{"formula": "Ni3P-type Ta3Ge (110) surface", "xc": "DFT-r2SCAN", "r2SCAN energy change on adsorption of H2O without dissociation [eV]": -0.96}
{"formula": "indium telluride InTe2", "sg": "Cmcm", "case": "(130) surface", "xc": "DFT-r2SCAN", "r2SCAN energy change on adsorption of H2O without dissociation [eV]": -0.48}
{"formula": "W4Mo", "sg": "I4/m", "case": "(310) surface", "xc": "DFT-r2SCAN", "r2SCAN energy change on adsorption of H2O without dissociation [eV]": -0.68}
{"formula": "bismuth indium telluride Bi2InTe4", "sg": "R-3m", "case": "(0001) surface", "xc": "DFT-r2SCAN", "r2SCAN energy change on adsorption of H2O without dissociation [eV]": -0.09}
{"formula": "nickel zirconium germanide Ni2ZrGe", "sg": "P63/mmc", "case": "(10-12) surface", "xc": "DFT-r2SCAN", "r2SCAN energy change on adsorption of H2O without dissociation [eV]": -1.14}
{"formula": "bismuth indium telluride BiIn4Te3", "sg": "I4/mmm", "case": "(100) surface", "xc": "DFT-r2SCAN", "r2SCAN energy change on adsorption of H2O without dissociation [eV]": -0.37}
{"formula": "Li-Pb compound Li7Pb2", "sg": "P-3m1", "case": "(0001) surface", "xc": "DFT-r2SCAN", "r2SCAN energy change on adsorption of H2O without dissociation [eV]": -0.68}
{"formula": "Au-Zn compound Au3Zn", "sg": "Pm-3m", "case": "(111) surface", "xc": "DFT-r2SCAN", "r2SCAN energy change on adsorption of H2O without dissociation [eV]": -0.47}